DFT results

## Ca4SeS3 in Pm-3m
PBE results
calculated band gap: 2.5 eV